We ran r2SCAN+rVV10 on the reaction Se-Se + H2 → Se-H + H-Se of one molecule with one Se-Se bond in amorphous As2Se3 (at one 2.36 Å bond picked as typical, with the attacked Se bonded to 1 Se and 1 As, and the leaving Se to 1 Se and 1 As at an angle of 108° to the bond, in the product) (remark: a learned potential made the glass) and found that its distance from the attacked Se to the leaving Se is 3.78 Å, its distance from the attacked Se to the molecule's attacking H is 1.48 Å, its distance from the molecule's attacking H to the transferred H is 2.72 Å and its distance from the leaving Se to the transferred H is 1.49 Å.